Computed values

Compound & Symmetry & System & Theory & 5 nm particle formation energy from slabs optimized with a machine learning potential rather than DFT [eV/atom] \\
\hline
AgAsTeO$_6$ & No. 163 & - & r²SCAN, with faces that a learned potential relaxed and DFT didn't & -0.907 \\
hexagonal ZrO & P-62m & - & r²SCAN, with faces that a learned potential relaxed and DFT didn't & -2.706 \\
Ba$_3$Ta$_2$S$_7$ (barium tantalum sulfide) & No. 139 & face: (0 0 1) & r²SCAN, with faces that a learned potential relaxed and DFT didn't & -1.707 \\
Cu$_4$SiP$_8$ & No. 88 & - & r²SCAN+rVV10, with faces that a learned potential relaxed and DFT didn't & -0.046 \\
perovskite YVO$_3$ & No. 62 & - & r²SCAN+rVV10, with faces that a learned potential relaxed and DFT didn't & -3.208 \\
Zr5N2 & C2/c & - & r²SCAN, with faces that a learned potential relaxed and DFT didn't & -0.864 \\
YVO$_4$ (yttrium vanadium oxide) & No. 141 & - & r²SCAN, with faces that a learned potential relaxed and DFT didn't & -3.188 \\
Hf$_3$Cu$_2$Ge$_3$ (hafnium copper germanide) & No. 63 & - & r²SCAN, with faces that a learned potential relaxed and DFT didn't & -0.316 \\
SrCuO2 & Cmcm & - & r²SCAN, with faces that a learned potential relaxed and DFT didn't & -1.833 \\
Y2Co5B4 & Fmmm & - & r²SCAN, with faces that a learned potential relaxed and DFT didn't & -0.233 \\
NiIrO$_4$ (nickel iridium oxide) & No. 65 & face: (3 1 1) & r²SCAN, with faces that a learned potential relaxed and DFT didn't & -0.845 \\
Fe$_2$P$_5$O$_{16}$ & No. 13 & - & r²SCAN, with faces that a learned potential relaxed and DFT didn't & -2.040 \\